DFT results

Within r2SCAN, an O atom (bonded to 3 In; 2.80 Å from the defect) at interstitial H (charge -1; as H on metal; nearest metals In at 1.8 Å, In at 1.9 Å, Ga at 2.8 Å, In at 3.1 Å and In at 3.4 Å) in amorphous oxide of In and Ga in the atomic ratio 3:1 (remark: not checked against measurements; a learned potential made the glass; usually not the lowest form at this charge; without the cell's charged background, about 0.2 eV higher per unit of positive charge; with the core hole its sign may differ) is found to have an O 1s XPS binding energy shift (initial-state approximation) referenced to the mean of all O sites in the defect-free film of -0.50 eV and an initial-state O 1s core-level binding energy shift relative to the same atom in the defect-free structure of -0.33 eV. Within r2SCAN, an O atom (bonded to 1 In and 2 Ga; 3.27 Å from the defect) at an O vacancy with one H 3.2 Å away (charge -1; as H on metal; the missing O was bonded to 3 Ga; the metals nearest to the vacant site are Ga at 1.6 Å, In at 1.8 Å, Ga at 2.1 Å, Ga at 3.1 Å and Ga at 3.4 Å) in amorphous oxide of In and Ga in the atomic ratio 1:5 (remark: not checked against measurements; a learned potential made the glass; metals trap two of the electrons, and in HSE06 such forms are almost never as stable as charge +1; without the cell's charged background, about 0.2 eV higher per unit of positive charge; with the core hole its sign may differ) is found to have an O 1s XPS binding energy shift (initial-state approximation) referenced to the mean of all O sites in the defect-free film of -0.22 eV and an initial-state O 1s core-level binding energy shift relative to the same atom in the defect-free structure of -0.39 eV. Within r2SCAN, an O atom (bonded to 3 Ga; 3.08 Å from the defect) at interstitial H (charge -1; as H on metal; nearest metals Ga at 1.5 Å, In at 2.7 Å, Ga at 2.8 Å, Ga at 3.5 Å and Ga at 3.6 Å) in amorphous In-Ga oxide (In:Ga = 1:2) (remark: not checked against measurements; a learned potential made the glass; usually not the lowest form at this charge; includes a lasting rearrangement of the glass; without the cell's charged background, about 0.2 eV higher per unit of positive charge; with the core hole its sign may differ) is found to have an O 1s XPS binding energy shift (initial-state approximation) referenced to the mean of all O sites in the defect-free film of 0.02 eV and an initial-state O 1s core-level binding energy shift relative to the same atom in the defect-free structure of -0.20 eV. Within r2SCAN, an O atom (bonded to 2 In and 1 Ga; 2.89 Å from the defect) at an O vacancy (charge 0; the missing O was bonded to 3 Ga; nearest metals Ga at 1.4 Å, Ga at 1.7 Å, Ga at 2.4 Å, Ga at 3.5 Å and In at 3.6 Å) in amorphous 1:4:1 indium-gallium-zinc oxide (remark: not checked against measurements; a learned potential made the glass; with the core hole its sign may differ) is found to have an O 1s XPS binding energy shift (initial-state approximation) referenced to the mean of all O sites in the defect-free film of -0.15 eV and an initial-state O 1s core-level binding energy shift relative to the same atom in the defect-free structure of -0.07 eV. Within r2SCAN, an O atom (bonded to 2 In and 2 Ga; 2.61 Å from the defect) at interstitial H (charge -1; as H on metal; nearest metals Ga at 1.7 Å, In at 1.9 Å, Ga at 2.8 Å, Ga at 3.0 Å and Ga at 3.0 Å) in amorphous In-Ga-Zn oxide (In:Ga:Zn = 2:3:1) (remark: not checked against measurements; a learned potential made the glass; usually not the lowest form at this charge; without the cell's charged background, about 0.2 eV higher per unit of positive charge; with the core hole its sign may differ) is found to have an O 1s XPS binding energy shift (initial-state approximation) referenced to the mean of all O sites in the defect-free film of 0.43 eV and an initial-state O 1s core-level binding energy shift relative to the same atom in the defect-free structure of 0.13 eV. An O atom (bonded to 4 In; 3.38 Å from the defect) at interstitial H (charge -1; as a hydroxyl; nearest metals In at 2.4 Å, Zn at 2.5 Å, Zn at 2.5 Å, In at 2.6 Å and Zn at 3.4 Å) in amorphous oxide of In and Zn in the atomic ratio 1:2 was studied in r2SCAN (remark: not checked against measurements; a learned potential made the glass; it may ionize in a larger cell; metals trap two of the electrons, and in HSE06 such forms are almost never as stable as charge +1; without the cell's charged background, about 0.2 eV higher per unit of positive charge; with the core hole its sign may differ), where its O 1s XPS binding energy shift (initial-state approximation) referenced to the mean of all O sites in the defect-free film equals -0.14 eV and its initial-state O 1s core-level binding energy shift relative to the same atom in the defect-free structure equals -0.09 eV. An O atom (bonded to 4 Zn; 2.59 Å from the defect) at an O vacancy holding two H (charge 0; as two H on metals; the missing O was bonded to 2 In and 2 Zn; nearest metals Zn at 2.1 Å, Zn at 2.1 Å, In at 2.2 Å, In at 2.8 Å and Zn at 3.2 Å) in amorphous oxide of In and Zn in the atomic ratio 1:5 was studied in r2SCAN (remark: not checked against measurements; a learned potential made the glass; with the core hole its sign may differ), where its O 1s XPS binding energy shift (initial-state approximation) referenced to the mean of all O sites in the defect-free film equals -0.03 eV and its initial-state O 1s core-level binding energy shift relative to the same atom in the defect-free structure equals 0.30 eV. Within r2SCAN, an O atom (bonded to 2 Ga and 1 Zn; 3.44 Å from the defect) at an O vacancy holding one H (charge -1; as H on metal; the missing O was bonded to 2 In and 1 Ga; nearest metals Zn at 1.6 Å, Ga at 1.7 Å, In at 2.3 Å, In at 2.5 Å and In at 3.7 Å) in amorphous 1:2:1 indium-gallium-zinc oxide (remark: not checked against measurements; a learned potential made the glass; metals trap two of the electrons, and in HSE06 such forms are almost never as stable as charge +1; without the cell's charged background, about 0.2 eV higher per unit of positive charge; with the core hole its sign may differ) is found to have an O 1s XPS binding energy shift (initial-state approximation) referenced to the mean of all O sites in the defect-free film of 0.13 eV and an initial-state O 1s core-level binding energy shift relative to the same atom in the defect-free structure of -0.09 eV. Within r2SCAN, an O atom (bonded to 2 In and 1 Ga; 2.75 Å from the defect) at interstitial H (charge -1; as a hydroxyl; nearest metals In at 2.6 Å, In at 2.6 Å, Ga at 2.8 Å, Ga at 2.9 Å and In at 2.9 Å) in amorphous oxide of In and Ga in the atomic ratio 2:1 (remark: not checked against measurements; a learned potential made the glass; it may ionize in a larger cell; metals trap two of the electrons, and in HSE06 such forms are almost never as stable as charge +1; includes a lasting rearrangement of the glass; without the cell's charged background, about 0.2 eV higher per unit of positive charge; with the core hole its sign may differ) is found to have an O 1s XPS binding energy shift (initial-state approximation) referenced to the mean of all O sites in the defect-free film of -0.14 eV and an initial-state O 1s core-level binding energy shift relative to the same atom in the defect-free structure of 0.04 eV. An O atom (bonded to 2 Ga and 1 Zn; 3.40 Å from the defect) at an O vacancy holding two H (charge +2; as one H on metal and a hydroxyl; the missing O was bonded to 3 Ga; nearest metals Ga at 1.9 Å, Ga at 2.0 Å, Ga at 2.1 Å, Zn at 3.0 Å and Ga at 3.1 Å) in amorphous oxide of Ga and Zn in the atomic ratio 5:1 was studied in r2SCAN (remark: not checked against measurements; a learned potential made the glass; without the cell's charged background, about 0.2 eV higher per unit of positive charge; with the core hole its sign may differ), where its O 1s XPS binding energy shift (initial-state approximation) referenced to the mean of all O sites in the defect-free film equals -0.48 eV and its initial-state O 1s core-level binding energy shift relative to the same atom in the defect-free structure equals -0.06 eV. An O atom (bonded to 2 Ga and 1 Zn; 2.56 Å from the defect) at an O vacancy (charge 0; the missing O was bonded to 3 Ga; nearest metals Ga at 1.4 Å, Ga at 1.9 Å, Ga at 2.7 Å, Zn at 3.2 Å and Ga at 3.5 Å) in amorphous oxide of Ga and Zn in the atomic ratio 2:1 was studied in r2SCAN (remark: not checked against measurements; a learned potential made the glass; with the core hole its sign may differ), where its O 1s XPS binding energy shift (initial-state approximation) referenced to the mean of all O sites in the defect-free film equals 0.05 eV and its initial-state O 1s core-level binding energy shift relative to the same atom in the defect-free structure equals 0.23 eV. An O atom (neighbours In at 2.06 Å (which has 4 O), In at 2.13 Å (6 O), In at 2.13 Å (6 O), In at 2.46 Å (6 O)) in amorphous oxide of In and Zn in the atomic ratio 5:1 (defect-free, melt-quenched sample 5) was studied in r2SCAN (remark: not checked against measurements; a learned potential made the glass), where its O 1s XPS binding energy shift (initial-state approximation) referenced to the mean of all O sites in the defect-free film equals 0.00 eV. Within r2SCAN, an O atom (bonded to 2 In and 2 Zn; 3.36 Å from the defect) at an O vacancy (charge +2; the missing O was bonded to 3 In and 1 Zn; nearest metals In at 2.2 Å, Zn at 2.4 Å, In at 2.4 Å, In at 2.5 Å and Zn at 2.8 Å) in amorphous 2:1:3 indium-gallium-zinc oxide (remark: not checked against measurements; a learned potential made the glass; without the cell's charged background, about 0.2 eV higher per unit of positive charge; with the core hole its sign may differ) is found to have an O 1s XPS binding energy shift (initial-state approximation) referenced to the mean of all O sites in the defect-free film of 0.38 eV and an initial-state O 1s core-level binding energy shift relative to the same atom in the defect-free structure of 0.09 eV. An O atom (bonded to 1 In, 1 Ga and 1 Zn; 3.28 Å from the defect) at an O vacancy holding one H (charge -1; as H on metal; the missing O was bonded to 2 In, 1 Ga and 1 Zn; nearest metals Ga at 1.8 Å, In at 2.1 Å, In at 2.2 Å, Zn at 2.2 Å and In at 3.5 Å) in amorphous 5:1:3 indium-gallium-zinc oxide was studied in r2SCAN (remark: not checked against measurements; a learned potential made the glass; it may ionize in a larger cell; metals trap two of the electrons, and in HSE06 such forms are almost never as stable as charge +1; without the cell's charged background, about 0.2 eV higher per unit of positive charge; with the core hole its sign may differ), where its O 1s XPS binding energy shift (initial-state approximation) referenced to the mean of all O sites in the defect-free film equals -0.19 eV and its initial-state O 1s core-level binding energy shift relative to the same atom in the defect-free structure equals -0.20 eV. An O atom (bonded to 1 In and 2 Ga; 3.27 Å from the defect) at an O vacancy (charge +2; the missing O was bonded to 1 In and 2 Ga; nearest metals Ga at 2.1 Å, In at 2.3 Å, Ga at 2.4 Å, Ga at 3.0 Å and In at 3.5 Å) in amorphous oxide of In and Ga in the atomic ratio 1:1 was studied in r2SCAN (remark: not checked against measurements; a learned potential made the glass; without the cell's charged background, about 0.2 eV higher per unit of positive charge; with the core hole its sign may differ), where its O 1s XPS binding energy shift (initial-state approximation) referenced to the mean of all O sites in the defect-free film equals 0.42 eV and its initial-state O 1s core-level binding energy shift relative to the same atom in the defect-free structure equals 0.58 eV. Within r2SCAN, an O atom (bonded to 1 In and 2 Ga; 2.21 Å from the defect) at interstitial H (charge +1; as a hydroxyl; nearest metals Zn at 2.4 Å, Zn at 2.5 Å, In at 2.6 Å, Ga at 2.6 Å and Ga at 2.8 Å) in amorphous 4:1:1 indium-gallium-zinc oxide (remark: not checked against measurements; a learned potential made the glass; without the cell's charged background, about 0.2 eV higher per unit of positive charge; with the core hole its sign may differ) is found to have an O 1s XPS binding energy shift (initial-state approximation) referenced to the mean of all O sites in the defect-free film of 0.41 eV and an initial-state O 1s core-level binding energy shift relative to the same atom in the defect-free structure of 0.16 eV. An O atom (bonded to 4 In; 3.38 Å from the defect) at an O vacancy holding two H (charge +2; as one H on metal and a hydroxyl; the missing O was bonded to 4 In; nearest metals In at 2.1 Å, In at 2.1 Å, In at 2.4 Å, In at 2.6 Å and In at 3.5 Å) in amorphous-phase In2O3 was studied in r2SCAN (remark: not checked against measurements; a learned potential made the glass; without the cell's charged background, about 0.2 eV higher per unit of positive charge; with the core hole its sign may differ), where its O 1s XPS binding energy shift (initial-state approximation) referenced to the mean of all O sites in the defect-free film equals 0.17 eV and its initial-state O 1s core-level binding energy shift relative to the same atom in the defect-free structure equals 0.13 eV. An O atom (bonded to 1 In, 2 Ga and 1 Zn; 3.71 Å from the defect) at interstitial H (charge +1; as a hydroxyl; nearest metals Ga at 2.5 Å, Ga at 2.5 Å, Zn at 2.6 Å, In at 2.7 Å and In at 2.7 Å) in amorphous 2:1:2 indium-gallium-zinc oxide was studied in r2SCAN (remark: not checked against measurements; a learned potential made the glass; includes a lasting rearrangement of the glass; without the cell's charged background, about 0.2 eV higher per unit of positive charge; with the core hole its sign may differ), where its O 1s XPS binding energy shift (initial-state approximation) referenced to the mean of all O sites in the defect-free film equals 0.48 eV and its initial-state O 1s core-level binding energy shift relative to the same atom in the defect-free structure equals -0.36 eV. Within r2SCAN, an O atom (bonded to 2 Ga and 1 Zn; 3.20 Å from the defect) at an O vacancy (charge +2; the missing O was bonded to 1 In and 2 Zn; nearest metals Zn at 2.0 Å, In at 2.2 Å, Zn at 2.4 Å, Ga at 2.7 Å and Ga at 2.7 Å) in amorphous-phase InGaZnO4 (remark: not checked against measurements; a learned potential made the glass; without the cell's charged background, about 0.2 eV higher per unit of positive charge; with the core hole its sign may differ) is found to have an O 1s XPS binding energy shift (initial-state approximation) referenced to the mean of all O sites in the defect-free film of -0.05 eV and an initial-state O 1s core-level binding energy shift relative to the same atom in the defect-free structure of -0.01 eV. An O atom (bonded to 2 In and 2 Zn; 2.94 Å from the defect) at interstitial H (charge -1; as a hydroxyl; nearest metals Zn at 2.4 Å, Zn at 2.7 Å, Zn at 2.7 Å, In at 2.8 Å and In at 2.9 Å) in amorphous oxide of In and Zn in the atomic ratio 2:1 was studied in r2SCAN (remark: not checked against measurements; a learned potential made the glass; it may ionize in a larger cell; metals trap two of the electrons, and in HSE06 such forms are almost never as stable as charge +1; includes a lasting rearrangement of the glass; without the cell's charged background, about 0.2 eV higher per unit of positive charge; with the core hole its sign may differ), where its O 1s XPS binding energy shift (initial-state approximation) referenced to the mean of all O sites in the defect-free film equals -0.07 eV and its initial-state O 1s core-level binding energy shift relative to the same atom in the defect-free structure equals -0.33 eV. Within r2SCAN, an O atom (bonded to 3 In and 1 Zn; 3.81 Å from the defect) at an O vacancy (charge +2; the missing O was bonded to 1 Ga and 3 Zn; nearest metals Zn at 2.0 Å, Zn at 2.1 Å, Zn at 2.1 Å, Ga at 2.5 Å and Zn at 3.2 Å) in amorphous 1:3:6 indium-gallium-zinc oxide (remark: not checked against measurements; a learned potential made the glass; without the cell's charged background, about 0.2 eV higher per unit of positive charge; with the core hole its sign may differ) is found to have an O 1s XPS binding energy shift (initial-state approximation) referenced to the mean of all O sites in the defect-free film of -0.01 eV and an initial-state O 1s core-level binding energy shift relative to the same atom in the defect-free structure of 0.15 eV. Within r2SCAN, an O atom (bonded to 3 Ga; 3.89 Å from the defect) at interstitial H (charge +1; as a hydroxyl; nearest metals Ga at 2.5 Å, Ga at 2.5 Å, Ga at 2.8 Å, Ga at 2.9 Å and Ga at 3.2 Å) in amorphous-phase Ga2O3 (remark: not checked against measurements; a learned potential made the glass; includes a lasting rearrangement of the glass; without the cell's charged background, about 0.2 eV higher per unit of positive charge; with the core hole its sign may differ) is found to have an O 1s XPS binding energy shift (initial-state approximation) referenced to the mean of all O sites in the defect-free film of 0.87 eV and an initial-state O 1s core-level binding energy shift relative to the same atom in the defect-free structure of 0.18 eV. Within r2SCAN, an O atom (bonded to 2 Ga and 2 Zn; 2.53 Å from the defect) at an O vacancy with one H 2.6 Å away (charge -1; as H on metal; the missing O was bonded to 1 Ga and 3 Zn; the metals nearest to the vacant site are Ga at 1.5 Å, Zn at 1.7 Å, Zn at 1.8 Å, Zn at 3.0 Å and Ga at 3.3 Å) in amorphous 1:3:2 indium-gallium-zinc oxide (remark: not checked against measurements; a learned potential made the glass; metals trap two of the electrons, and in HSE06 such forms are almost never as stable as charge +1; without the cell's charged background, about 0.2 eV higher per unit of positive charge; with the core hole its sign may differ) is found to have an O 1s XPS binding energy shift (initial-state approximation) referenced to the mean of all O sites in the defect-free film of 0.53 eV and an initial-state O 1s core-level binding energy shift relative to the same atom in the defect-free structure of -0.45 eV. Within r2SCAN, an O atom (bonded to 2 Ga and 1 Zn; 3.12 Å from the defect) at an O vacancy with one H 2.2 Å away (charge -1; as H on metal; the missing O was bonded to 1 Ga and 3 Zn; the metals nearest to the vacant site are Ga at 1.5 Å, Zn at 1.7 Å, Zn at 1.8 Å, Zn at 2.0 Å and Ga at 3.3 Å) in amorphous oxide of Ga and Zn in the atomic ratio 1:1 (remark: not checked against measurements; a learned potential made the glass; metals trap two of the electrons; without the cell's charged background, about 0.2 eV higher per unit of positive charge; with the core hole its sign may differ) is found to have an O 1s XPS binding energy shift (initial-state approximation) referenced to the mean of all O sites in the defect-free film of -0.04 eV and an initial-state O 1s core-level binding energy shift relative to the same atom in the defect-free structure of -0.06 eV.